DFT results

formula & symmetry & method & nearest neighbours (W–O) [Å] & nearest neighbours (Np–O) [Å] & nearest neighbours (Rb–O) [Å] \\
\hline
rhombohedral Rb₂NpW₃O₁₂ & R3̄m & r2SCAN+U & 1.89 & 2.23 & 3.13 \\